First-principles data

trimethylsilylated α-cristobalite SiO2(101) (2.4 OSiMe3/nm², 2.4 OH/nm²), band of the antisymmetric deformation of CH3 bonded to Si (4 modes per cell) at the reacting site before the step O-H* + SiMe3(NMe2) → O-SiMe3* + HNMe2, lateral cell size 1.6 nm²; r2SCAN+rVV10 (remark: such values missed their lab check in r2SCAN+rVV10; one of several forms of this termination); harmonic wave number of the lowest-energy mode in the band: 1440 cm-1; maximum harmonic wavenumber among the band's modes: 1456 cm-1
AlN(0001) with OH and H2O coadsorbed in a 3:1 ratio and occupying all top-layer Al sites, band of the bend of OH bonded to Al (mixed with the torsion of OH2 bonded to Al; Al-O stretch of OH bonded to Al; the lower in wavenumber of 2 such; 5 modes per cell), lateral cell size 1.0 nm²; r2SCAN+rVV10 (remark: the slab has an unscreened polarization field; noisy force constants); harmonic wave number of the lowest-energy mode in the band: 781 cm-1; maximum harmonic wavenumber among the band's modes: 844 cm-1; band position in the harmonic approximation with the electric vector perpendicular to the surface: 789 cm-1; IR frequency in the harmonic approximation, with the E-field along the surface: 820 cm-1
ZnO(10-10) (wurtzite, hydroxylated, terminal OH 3.0/nm², bridging OH 3.0/nm², H2O 3.0/nm²), band of the Zn-O stretch of OH bonded to Zn (4 modes per cell), lateral cell size 1.3 nm²; r2SCAN+rVV10 (remark: such values missed their lab check in r2SCAN+rVV10); harmonic wave number of the lowest-energy mode in the band: 472 cm-1; maximum harmonic wavenumber among the band's modes: 482 cm-1
Ru(0001) with no preadsorbed species, band of the C-H stretch of CH bonded to two C and N (2 modes per cell) at the reacting site after the step SiH3(NiPr2) → SiH3* + NiPr2*, lateral cell size 1.0 nm²; r2SCAN+rVV10 (remark: such values missed their lab check in r2SCAN+rVV10; the product may have lower forms); harmonic wave number of the lowest-energy mode in the band: 2687 cm-1; maximum harmonic wavenumber among the band's modes: 2692 cm-1
Si(100)-(2×1), with one H on each dimer atom, band of the umbrella of CH3 bonded to C (mixed with the wag of CH2 bonded to C and N; 7 modes per cell) at the reacting site after the step Si-H* + Hf(NEt2)4 → Si-Hf(NEt2)3* + HNEt2, 1.2 nm² cell; r2SCAN+rVV10 (remark: the product may have lower forms); harmonic wave number of the lowest-energy mode in the band: 1370 cm-1; maximum harmonic wavenumber among the band's modes: 1395 cm-1; band position in the harmonic approximation with the electric vector perpendicular to the surface: 1389 cm-1; IR frequency in the harmonic approximation, with the E-field along the surface: 1380 cm-1
OH-terminated α-Al2O3(0001) with 15.3 bridging OH nm⁻², band of the antisymmetric C-H stretch of CH3 bonded to Si (6 modes per cell) at the reacting site before the step O-SiMe3* + AlMe3 → O-AlMe2* + SiMe4 (earlier: SiMe3(NMe2) binds at O-H and loses NMe2 as HNMe2), lateral cell size 1.4 nm²; r2SCAN+rVV10 (remark: such values missed their lab check in r2SCAN+rVV10); harmonic wave number of the lowest-energy mode in the band: 3071 cm-1; maximum harmonic wavenumber among the band's modes: 3098 cm-1
NH2/NH-terminated β-Si3N4(0001) (6.0 NH2 nm⁻², 6.0 NH nm⁻²), band of the antisymmetric N-H stretch of weakly hydrogen-bonded NH2 bonded to Si (5 modes per cell) at the reacting site after the step N-H* + MoF6 → N-MoF5* + HF, lateral cell size 1.5 nm²; r2SCAN+rVV10 (remark: such values missed their lab check in r2SCAN+rVV10; other bonds also changed, which the equation doesn't show; the product may have lower forms); harmonic wave number of the lowest-energy mode in the band: 3586 cm-1; maximum harmonic wavenumber among the band's modes: 3634 cm-1